| Formula | Symmetry | System | Method | Single-atom spring constant k$_{max}$ along the stiffest direction with all other atoms clamped [eV/Å²] | on-site force constant along the intermediate principal axis (all other atoms fixed) [eV/Å²] | on-site force constant along the softest direction (all other atoms fixed) [eV/Å²] |
|---|---|---|---|---|---|---|
| alpha-quartz SiO2 | P3221 | interstitial C, charge -2, C1 symmetry, atom: the defect's C, with 1 O and 2 Si as neighbours | r2SCAN | 45.6 | 32.0 | 6.26 |